Calculated properties

RuSi in Pm-3m, Ge migration by the interstitial mechanism
functional: r²SCAN
μ(Ge) in the lowest-energy state: 0 μB
ground-state relaxation volume: 27.1 Å^3
d<sub>min</sub>(Ge-Ru) in the lowest-energy configuration: 2.58 Å
d<sub>min</sub>(Ge-Si) in the lowest-energy configuration: 2.73 Å